Al7 C3 N3 (space group P6_3mc, hexagonal) was studied in r²SCAN, where its bulk modulus equals 181 GPa.
Within AMSET without the carriers' screening of phonons (r2SCAN's bands fitted to HSE06's, with spin-orbit coupling), Ba2 Bi1 In1 S5 (space group Cmc2_1, orthorhombic) is found to have an AMSET-calculated electron mobility μe at 900 K of 2 cm2/V·s, a peak n-type thermoelectric power factor S²σ at 900 K from AMSET of 4.2 μW/(cm K²), a thermoelectric power from AMSET for 10¹⁹ electrons/cm³ at 900 K of -480 μV K⁻¹, a ZT at optimal n-type doping (T = 900 K, assumed κL) of 0.32, a μe (AMSET, 900 K, second-best axis) of 1 cm2/V·s and an electron POP scattering rate at 900 K (undoped crystal) of 654.4 per ps.
Within r²SCAN, the O3 Rb1(10-1) surface (space group P2_1/c, monoclinic) is found to have a surface energy σ of 0.17 J m⁻².
Ag3 P1 Se4 (space group Pmn2_1, orthorhombic) (temperature: 300) was studied in PET-MAD, anharmonic (SCPH), on a structure that the potential relaxed and DFT didn't, where its MLIP-based SCPH lowest static phonon frequency of the superlattice at room temperature equals 19 cm⁻¹, its static ω of the softest cell-doubling phonon (T = 300 K, SCPH, ML potential) equals 19 cm⁻¹, its degree of anharmonicity at room temperature with zero-point vibrations included (SCPH, ML potential) equals 0.32, its vibrational free energy F_vib at room temperature (SCPH, ML potential) equals -51.2 meV atom⁻¹, its SCPH stabilisation temperature with a machine-learned force field equals 0.0 K and its anharmonicity measure σ^A at room temperature without zero-point motion (SCPH, machine-learned potential) equals 0.33.
Ba3 Mo2 O7 (space group I4/mmm, tetragonal) was studied in r2SCAN0, where its largest local moment equals 1.01 μB and its spontaneous magnetization equals 0.00 T.
Al3 Cd2 La1 (space group P6/mmm, hexagonal) was studied in r²SCAN, where its net spin moment equals 0.00 μB/atom.
double perovskite Ba2NiMoO6 was studied in HSE06, where its birefringence Δn (λ = 193 nm, HSE06 bands) equals 0.021 and its index of refraction at λ = 193 nm (HSE06) equals 1.30.
RhNbO4 (space group C2/m) was studied in HSE06, where its calculated lowest direct bandgap equals 2.55 eV and its calculated Eg (with SOC) equals 2.57 eV.
Within HSE06, on the structure from r2SCAN+U, of the electrons alone, at long wavelengths, wilhelmkleinite (ZnFe2(AsO4)2(OH)2) is found to have an index of refraction calculated with HSE06 of 1.899 and a Δn (HSE06) of 0.037. Measurements on ZnFe2(AsO4)2(OH)2 (phase not stated) find a refractive index of 1.94 (at 589 nm, only one index listed).
PtSO4 (space group C2/c) was studied in r²SCAN, where its bulk modulus equals 27 GPa.
CuMoO4-III was studied in derived from displacements and Berry phases for the dielectric response (r2SCAN), where its mean infrared-active phonon frequency equals 214 cm⁻¹.
Bi1 Sb3 Te6 (space group R3m, rhombohedral) was studied in phonons at Γ and the response to a field (r2SCAN+rVV10), where its εs (AMSET input) equals 129.9 and its effective energy of the polar optical phonons equals 17 meV.